Calculated properties

When a Nb atom (in Cl3Nb; bonded to 3 Cl, and to 2 Ru and 2 Al of the surface) of reacted NbCl5 (split into Cl3Nb (on Al and Ru) and 2 × Cl (on Al and Ru)) on bare RuAl(110) (coverage 1.00 per nm²) is calculated with r²SCAN+rVV10 (remark: other products may be lower), the smallest bond length d(Nb–Cl) is 2.31 angstrom, the longest Nb–Cl bond is 2.41 angstrom, the length of the shortest bond from niobium to surface ruthenium is 2.33 angstrom, the largest Nb(adsorbate)–Ru(surface) bond distance is 2.78 angstrom, the length of the shortest bond from niobium to surface aluminum is 2.97 angstrom and the largest Nb(adsorbate)–Al(surface) bond distance is 3.24 angstrom.